DFT results

| Formula | Symmetry | Method | Remark | Result |
|---|---|---|---|---|
| Rh2IrAl3 | P4/mmm, No. 123 | r2SCAN meta-GGA | - | absorption of a small sphere in water (400 to 700 nm) 17 μm²/μm³; absorption of a small sphere in water (700 to 1350 nm) 7.1 μm²/μm³ |
| V6AlAs | Pm-3 | r2SCAN meta-GGA | - | wavelength (dip in reflectance) 550 nm; reflectance (dip in reflectance) 58 % |
| Ba2GaBiO | P21/m | r2SCAN+rVV10 shifted to the HSE06 gap | - | refractive index at 589 nm (at 29° from c) 2.92; refractive index at 589 nm (at 14° from a) 3.59; refractive index at 589 nm (along b) 4.44 |
| Ba4ZrAs4 | P42/nmc, No. 137 | r2SCAN+rVV10 | - | mean Bader charge (Ba) 1.33 e; mean Bader charge (Zr) 1.56 e; mean Bader charge (As) -1.72 e |
| C13H11N3O5 | P21 | r2SCAN+rVV10 | - | electron effective mass 38.00 m_e |
| RbSrVF6 | Imma | r2SCAN+U | - | field gradient Vzz (Rb) 3.81 ×10²¹ V/m²; field gradient's asymmetry (Rb) 0.32; quadrupole coupling size (Rb) 12.3 MHz; highest NQR line (Rb) 6.24 MHz; field gradient Vzz (Sr) -7.72 ×10²¹ V/m²; field gradient's asymmetry (Sr) 0.82 |
| HoNiSn | P-62m, No. 189 | r2SCAN meta-GGA | - | resistivity times mean free path along worst axis 37.6 ×10⁻¹⁶ Ω m² |
| LaRh4O8 | R-3m, No. 166 | r2SCAN meta-GGA | metallic, and in good metals electrons carry most of the heat | bulk over shear modulus 2.04; longitudinal sound speed 5.57 km/s; transverse sound speed 3.03 km/s; mean sound speed 3.38 km/s; Debye temperature 421 K; minimum lattice thermal conductivity 1.1 W/(m K) |